Computed values

## Mo(110), with half a layer of O in threefold hollows (2×1), then modified (added F: 3.6 per nm²), recoil ejection of F from the surface, single trajectory, topmost F bonded to 3 Mo atoms of the slab and given 5.296 eV of kinetic energy along the outward normal, 1.12 nm² supercell, T = 0 K
r2SCAN molecular dynamics results
site-projected magnetic moment of the F (atomic spheres) at 7.57 fs: 0.00 Bohr magnetons
site-projected magnetic moment of the F (atomic spheres) at 16.35 fs: 0.00 Bohr magnetons
site-projected magnetic moment of the F (atomic spheres) at 25.29 fs: 0.00 Bohr magnetons
site-projected magnetic moment of the F (atomic spheres) at 38.72 fs: 0.33 Bohr magnetons
site-projected magnetic moment of the F (atomic spheres) at 54.82 fs: 0.47 Bohr magnetons

## α-Al2O3 [R-3c], interstitial Rh, charge +2, spin 1/2, about Ci symmetry, nucleus: Al with 6 O at 1.80 to 2.10 Å, 2.86 Å from the atom with the most spin, mean of 2 alike
HSE06 results
remark: the isotropic part lacks core polarization
smallest-magnitude principal value of the ²⁷Al hyperfine tensor: -1.60 MHz
principal ²⁷Al hyperfine coupling of second-largest magnitude: -3.44 MHz
largest-magnitude principal value of the ²⁷Al hyperfine tensor: -3.76 MHz

## SiH3 adsorbed on Ni-terminated δ-Ni2Si(100) (axes b < a < c) precovered with 22.9 Ni per nm², supercell area of 1.05 nm²
rev-vdW-DF2 results
closest Si(ads)–Ni(surf) contact: 2.24 Å
closest H(ads)–Ni(surf) contact: 1.58 Å
length of the longest Si-H bond within the adsorbed species: 1.70 Å

## reaction Ni(dmap)2* → Ni(dmap)* + dmap* on Al-terminated Ni2Al3(10-11), dmap: 1-dimethylamino-2-propoxide
harmonic transition-state theory on optB88-vdW//rev-vdW-DF2 results
remark: the same calculation in rev-vdW-DF2 missed its lab check on barriers
log10 kf(200 °C) in s⁻¹: 10.1
log10 kf(300 °C) in s⁻¹: 10.6
log10 kf(400 °C) in s⁻¹: 11.0
log10 of the site-normalized backward rate constant in s⁻¹ at unit coverages, 300 °C: 2.0
log10 of the reaction probability per incident gas molecule at 300 °C: 0.0

## Sb_6 cluster on a 1T-PtSe₂ monolayer, lowest-energy isomer identified, without surface reaction
PBEsol results
remark: the same calculation in r2SCAN+rVV10 missed its lab check; a cluster changed between flat and heaped in this method; the flat form isn't level
mean adsorption energy per atom relative to free atoms (positive = exothermic): 2.73 eV
ΔE of fission into supported clusters of size 4 and 2: 1.46 eV
ΔE of fission into supported clusters of size 3 and 3: 2.19 eV

## adsorbed N₂ on Si/Ti-terminated Ti₅Si₃(0001)
optB88-vdW//rev-vdW-DF2 results
remark: the same calculation in rev-vdW-DF2 missed its lab check on binding energies; the program warned about an electronic state
ΔG of adsorption at 200 °C and a pressure of 10 Pa, harmonic adsorbate model: -1.18 eV
ΔG of adsorption at 300 °C and a pressure of 10 Pa, harmonic adsorbate model: -0.93 eV
ΔG of adsorption at 400 °C and a pressure of 10 Pa, harmonic adsorbate model: -0.69 eV

## a-AlOF, ligand transfer F* + B(CH3)3 → CH3* + BF(CH3)2, which hands CH3 to a top Al atom (originally bonded to 4 F and 2 O), 1.39 nm² supercell
transition-state theory on ωB97M-V//r2SCAN+rVV10 results
remark: r2SCAN+rVV10 missed its lab check on barriers; one site of one small amorphous model; the starting site has a lower form
log10(k/s⁻¹) from the adsorbed state at 150 °C: -6.0
log10(k/s⁻¹) from the adsorbed state at 250 °C: -2.6
log10(k/s⁻¹) from the adsorbed state at 350 °C: -0.2

## β-Si3N4(0001) with 6.0 NH2 and 6.0 NH per nm², band of the N-H stretch of hydrogen-bonded NH2 bonded to Si (the lower in wavenumber of 2 such; one mode per cell) at the reacting site before the step N-H* + N-Hf(NH2)3* → (N)2Hf(NH2)2* + NH3 (earlier: HfCl4 binds at N-H and loses Cl as HCl, then NH3 replaces the grafted group's Cl with NH2, releasing HCl (three times)), 1.5 nm² cell
PBEsol results
remark: such values missed their lab check in r2SCAN+rVV10
harmonic frequency: 3041 cm-1

## Ge [Fd-3m], ordered alloy with P on 1 of 16 Ge sites, neutral Ge15P cell of symmetry R3m, in tension along [111], other stresses relaxed
RPBE results
true stress at 1% tensile strain: 0.66 GPa
true stress at 2.5% tensile strain: 2.02 GPa
true stress at 5% tensile strain: 4.14 GPa
true stress at 7.5% tensile strain: 6.00 GPa
true stress at 10% tensile strain: 7.54 GPa
true stress at 12.5% tensile strain: 8.69 GPa

## O vacancy near the interface of orthorhombic HfO₂(100) on amorphous SiO₂, at a depth of 4.5 Å inside the orthorhombic HfO₂, measured from interface 2, with 3 Hf nearest neighbours
HSE06 results
remark: one site in one model; this method missed its lab check
optical charge transition level from +2 to +1 with respect to the VBM of orthorhombic-phase HfO₂, positive upward: 4.88 eV
relaxation energy after the vertical transition from charge +2 to +1: 1.34 eV
optical charge transition level from +1 to +2 with respect to the VBM of orthorhombic-phase HfO₂, positive upward: 2.26 eV
relaxation energy after the vertical transition from charge +1 to +2: 1.29 eV
mass-weighted displacement ΔQ between charge states +2 and +1: 4.4 amu^½ Å

## In vacancy near the interface of Al₂O₃ on an In-terminated InP(001) surface, 9.4 Å into the InP from interface 2, the lower cation-terminated (001) face of InP against Al2O3, at a site bonded to 4 P
HISS results
remark: one site in one model; the defect moves or rebonds away from this site; the same calculation in HSE06 missed its lab check
Hubbard U of the defect level, U_eff, with q = 0 as the middle charge state: 0.09 eV
Hubbard U of the defect level, U_eff, with q = -1 as the middle charge state: -0.85 eV
Hubbard U of the defect level, U_eff, with q = -2 as the middle charge state: 0.61 eV

## the reaction N2H4* → 2 NH2* on Ru(10-15) precovered with 5.9 C2H5 per nm², 1.35 nm² cell
harmonic transition-state theory on r2SCAN+rVV10//rev-vdW-DF2 results
remark: the same calculation in rev-vdW-DF2 missed its lab check on clean surfaces' barriers; the layer has a lower arrangement that the search missed; the layer rearranges into a higher form than its reference, and a lower one may exist; the search may have missed a lower arrangement of the layer; any barrier to entering the layer is left out
base-10 logarithm of the reaction probability per incident gas molecule at 300 °C, if not blocked by the layer: -1.4

## cubic PtAl₂ [#225], molybdenum atom occupying a platinum lattice site
r2SCAN results
remark: not checked against measurements
heat of solution of molybdenum (references: bulk Mo and bulk Pt): 4.73 eV

## SiO2 on Si(001) (model 2), O atom (bonded to 2 Si at 1.61 Å with an angle of 128°; 2.3 Å from the defect's centre; 0.1 Å into the amorphous SiO2 from the interface) at a regular Si-Si bond with added Cl (charge 0; spin moment 1 μB; 1.0 Å into the Si from the interface) in a stack
PBEsol ΔSCF on HSE06 geometries results
remark: atoms' shifts narrowly missed their lab check; one small model of the interface; the named bond stays whole, and another breaks
initial-state term of ΔEB(O 1s) relative to the same atom in the defect-free model: 0.10 eV
ΔEB^final(O 1s), screening term only, vs. the same atom without the defect: 0.06 eV

## HfO2 [Pca21], C on O's site next to C on O's site, charge -1, spin 1/2, on the O site with 4 Hf at a mean 2.18 Å and the O site with 4 Hf at a mean 2.18 Å, about C1 symmetry, nucleus: O with 4 Hf at 2.12 to 2.22 Å, 2.83 Å from the atom with the most spin
r2SCAN on HSE06 geometries results
remark: the electron may be partly the host's own
¹⁷O quadrupole coupling constant: -1.43 MHz
Voronoi atomic spin population ρ: 0.011 electrons

## sublimation 1/2 Ga2(C11H23NO3)2(Me)2(s) → GaC12H26NO3(g) (C11H23NO3 has SMILES COCCN(CC(C)(C)[O-])CC(C)(C)[O-]), molecular crystal, P1̄, Z = 1 per primitive cell, hypothetical packing taken from the Al analogue
rev-vdW-DF2 results
remark: this method missed its lab check on differences between like compounds; probably too high, as the crystal has no thermal expansion or disorder
subl. entropy (298 K, 1 bar): 251 J/(mol K)